Computed values

Q: What does Eliashberg theory (on r2SCAN's linear response, with PBEsol's spin-orbit correction) give for rock-salt thorium mononitride?
A: The intrinsic coherence length ξ_0 is 67 nm, the λ⟨ω²⟩ (r2SCAN, with any SOC correction) is 567 meV² and the ω_log (r2SCAN, with any SOC correction) is 20.6 meV.